First-principles data

- bare hexagonal La2O3(0001), etch step ClF3(g) → ClF2 (on 3 La) + F (on 3 La), with the surface's La-O, La-O, La-O and O-O formed, and La-O parted (ClF3 breaking its Cl-F bond), 1.20 nm² cell: HSE06-D3(BJ)//r²SCAN+rVV10 (remark: not checked against measurements; other bonds change too) relative energy of the product (separated reactants = 0) -4.55 eV
- otherwise bare Ge(001)-(2×1), reaction GeCl3* → GeCl2* + Cl* (decomposition of an adsorbed fragment; the group's Cl moves to a surface Ge atom that is two bonds from its site, and its Ge atom bonds to a surface Ge atom that is two bonds from its site) at the two atoms of one dimer (Ge-GeCl3 and Ge-Cl), surface cell area 2.56 nm²: r²SCAN+rVV10 (remark: not checked against measurements) reaction energy to the product at the most stable site found -0.49 eV
- loss of one H atom from adsorbed CH3NH2 to the surface, forming CH3NH* and H*, on Al-terminated Ni2Al3(10-11): rev-vdW-DF2 (remark: not checked against measurements) reaction energy with each species adsorbed separately -0.86 eV
- OH-terminated amorphous SiO2 (4.1 OH nm⁻²), reaction O-H* + O-Ti(C5Me5)(OMe)2* → (O)2Ti(C5Me5)(OMe)* + MeOH (later ligand exchange; following O-H* + Ti(C5Me5)(OMe)3 → O-Ti(C5Me5)(OMe)2* + MeOH; the grafted Ti is bonded to one O of the surface), 1.45 nm² surface cell: HSE06-D3(BJ)//r²SCAN+rVV10 (remark: not checked against measurements; one patch of a glass that a learned potential made) ΔE_rxn to the separated products at the best site found 0.96 eV